Calculated properties

Co8GeSi7 (space group R3, #146), gold substituting for cobalt (Au_Co) (site 4 of 4), substituted fraction x = 1/16
functional: SevenNet-l3i5 (machine-learned potential)
substitution energy: 2.8 eV

ZnN2O6 (space group Pa-3), In substituting for Zn, 1 in 4
functional: DFT-PBEsol
substitution energy: 1.5 eV